Simulation summary

ordered Hf0.5Zr0.5Se2 (R-3m), at 6 GPa by DFT-r2SCAN => D(E) averaged from about 0.2 eV below to about 0.2 eV above EF 0.274 states/eV per atom
GeSi3C3Sn (Cm) by DFT-r2SCAN => D(E) averaged from about 0.2 eV below to about 0.2 eV above EF 0.078 states/eV per atom
rock-salt LaSe (Fm-3m) by DFT-PBE => D(E) averaged from about 0.2 eV below to about 0.2 eV above EF 0.634 states/eV per atom, ⟨vF⟩ 6.513 10⁵ m/s, GH 32.40 GPa, aggregate Young's modulus Y (VRH) 84.10 GPa, second-order elastic constant C11 171.0 GPa, second-order elastic constant C12 18.57 GPa
Hg2Sn2SeTe3 (P4/mmm), on the lattice of Pb2Sn2SeTe3 by WC => D(E) averaged from about 0.2 eV below to about 0.2 eV above EF 0.346 states/eV per atom
TiHfCN (R3m) by DFT (LDA) => D(E) averaged from about 0.2 eV below to about 0.2 eV above EF 0.300 states/eV per atom, ⟨vF⟩ 6.602 10⁵ m/s
HfTaV2Si4 (Pmmm) by DFT-PBE => D(E) averaged from about 0.2 eV below to about 0.2 eV above EF 0.613 states/eV per atom
ZnCdO2 (P4/mmm) by rev-vdW-DF2+U => D(E) averaged from about 0.2 eV below to about 0.2 eV above EF 0.113 states/eV per atom
AlGaCdS4, ultrathin sheet, on the lattice of AlGaMgS4 by DFT-PBEsol => D(E) averaged from about 0.2 eV below to about 0.2 eV above EF 0.247 states/eV per atom